At the DFT (LDA) level, ordered KI0.5Cl0.5 (space group P4/mmm, No. 123) shows a Θ_D (elastic) of 177.6 K.
According to hybrid DFT (HSE06), a 2D sheet of GeSb2Te4 (space group Pbam, No. 55) (1L nanosheet) has a conduction band minimum below the vacuum level of 3.68 eV.
At the HSE06+D3(BJ) level, a 2D sheet of NbNi2Te2Se (space group P21/m, No. 11) (layer count 2) shows an electronic DOS in a window of about ±0.2 eV centered on the Fermi energy of 0.206 states/eV per atom.
At the HISS level, the (010) TlFeBr3 surface (space group Pnma, No. 62) (d_slab = 5.7 Å) shows a conduction band minimum below the vacuum level of 3.65 eV.
According to WC, Ag2MnCr2S6 (space group C2/m) (remark: doubtful: the gap is so narrow that the bands may be inverted) has a hole effective mass (harmonic mean over directions) of 2.725 m_0.
At the DFT-PBEsol level, La4Au2Ag3 (space group P-3m1, No. 164) (remark: without LO-TO splitting) shows a highest optical phonon frequency at Γ of 125 1/cm.
According to DFT-PBEsol, the (11-20) ordered Cs0.5Rb0.5YSe2 surface (space group P-6m2, No. 187) (d_slab = 10.4 Å) has a conduction band minimum below the vacuum level of 2.43 eV.
According to DFT-PBEsol, a P_O center (site 1 of 4) in CsB2TaO6 (space group Pmn21, No. 31) (substituted fraction x = 1/24) has a net spin magnetisation per cell of 1 μ_B and a maximum local spin moment of 0.476 μ_B.
According to PBEsol+D3(BJ), the (010) Cu2CdGeSSe3 surface (space group Cm, No. 8) (d_slab = 16.0 Å) (remark: doubtful: it includes the strain energy of another functional's geometry) has an E_surf of 0.84 J/m2.
According to r²SCAN+rVV10, a N_O center in a sheet of Pb2CdO2I2 (substituted fraction x = 1/10) has a net spin magnetisation per cell of 1 μ_B and a maximum local spin moment of 0.552 μ_B.
According to N12-SX, a N_As^{×} center (site 1 of 2) in InGa2N2As (space group P3m1, No. 156) (48-atom supercell) has a calculated HOMO-LUMO energy gap ΔE_HL of 0.000 eV.
At the SCAN level, a 2D sheet of In5GaTeSe5 (space group Cm, No. 8) (layer count 2) (remark: doubtful) shows a VBM depth below vacuum of 5.65 eV.
According to DFT-PBEsol, Ba4CrCuF12 (space group C2/m) has a net magnetic moment μ of 0.17 μB/atom.
According to TM, VFe2S4 (space group Cm, No. 8) (remark: doubtful: it includes the strain energy of another functional's geometry) has a mixing enthalpy with respect to C2/m V3S4 and C2/m Fe3S4 of -4.759 meV atom⁻¹.
At the r²SCAN+rVV10 level, the (110) Pb3SSeTe surface (space group P21/m, No. 11) (d_slab = 7.7 Å) shows a conduction band minimum below the vacuum level of 3.37 eV.
According to DFT (r2SCAN), the (110) CsClF surface (space group I4/mmm, No. 139) (d_slab = 9.0 Å) has an E_surf of 0.12 J/m2.
At the MACE-MPA-0+D3(BJ) (machine-learned potential) level, ordered MgZn2In0.5Ga1.5O6 (space group Pm, No. 6) shows a transverse sound velocity v_t of the polycrystalline aggregate of 2.763 km/s and a Θ_D (elastic) of 407.7 K.
At the DFT-PBEsol level, GaAl5SbAs5 (space group Pmm2, No. 25) shows an electron band mass of 0.19 m_0.
At the rVV10 level, a 2D sheet of Hf3S4SeTe (space group Cm, No. 8) (1L nanosheet) shows a cleaving energy of 0.35 J/m2.
As measured, Zr3N4 (I-43d) has a band gap of 1.6 eV (cubic (c-Zr3N4)). According to DFT-PBEsol, c-Zr3N4 (space group I-43d, No. 220) has a calculated largest energy gap near the Fermi level of 0.750 eV and a calculated HOMO-LUMO energy gap ΔE_HL of 0.750 eV.
According to hybrid DFT (HSE06), In4Al2P5As (space group Cm, No. 8) has a calculated largest energy gap near the Fermi level of 1.927 eV and a calculated HOMO-LUMO energy gap ΔE_HL of 1.927 eV.
According to hybrid DFT (HSE06), a Pt_Pd center in PdCuZn2 (space group P4/mmm, No. 123) (substituted fraction x = 1/8) has an electronic DOS in a window of about ±0.4 eV centered on the Fermi energy of 0.279 states/eV per atom.
At the HSE12s level, a V_Ni^{×} center in NiPS (space group Pca21, No. 29) (24-atom supercell) shows an electronic DOS in a window of about ±0.4 eV centered on the Fermi energy of 0.333 states/eV per atom.
At the DFT (r2SCAN) level, Ru4NiAl4Ge (space group Cm, No. 8) shows an electronic DOS in a window of about ±0.4 eV centered on the Fermi energy of 0.277 states/eV per atom and a mixing enthalpy with respect to C2/m Ru4NiGe5 and C2/m Ru4NiAl5 of -61.58 meV atom⁻¹.
At the MACE-MPA-0 (machine-learned potential) level, a Zn_Ge center in β-Ge3N4 (substituted fraction x = 1/18) shows an energy of substitution of 2.10 eV.
At the rVV10 level, a Sb_Se center (next to 4 La and 1 Se) in LaSe2 (space group C2/m, No. 12) (substituted fraction x = 1/16) (remark: doubtful: the moment doesn't fit the electron count, so bands are partly filled on this k-mesh) shows a net spin magnetisation per cell of 0.839 μ_B and a maximum local spin moment of 0.159 μ_B.
According to DFT (r2SCAN), the (110) Y3Au4Ga2 surface (space group C2/m, No. 12) (d_slab = 8.2 Å) has a work function φ of 3.53 eV.
According to hybrid DFT (HSE06), a Sn_P center (next to 3 Al and 1 Ga) in Ga2AlPSb2 (space group P1, No. 1) (substituted fraction x = 1/6) (remark: doubtful: it includes the strain energy of another functional's geometry) has an energy of substitution of 1.73 eV.
According to HISS+SOC, CaPdBN (space group P4/nmm, No. 129) has a calculated largest energy gap near the Fermi level of 0.361 eV and a calculated HOMO-LUMO energy gap ΔE_HL of 0.361 eV.
According to SevenNet-0 (machine-learned potential), Ca3Mg2In2 (space group Immm, No. 71) has a lowest ω_opt(Γ) (< 0 if imaginary) of 40.33 1/cm.
According to hybrid DFT (HSE06), Mg8ScPt6 (space group R-3) has an electronic DOS in a window of about ±0.4 eV centered on the Fermi energy of 0.324 states/eV per atom.
According to PET-OMat-S (machine-learned potential), a Zn_Ga center (next to 8 Ga and 4 Mn) in Mn2Ga3 (space group P4/m, No. 83) (substituted fraction x = 1/18) has an energy of substitution of -0.09 eV.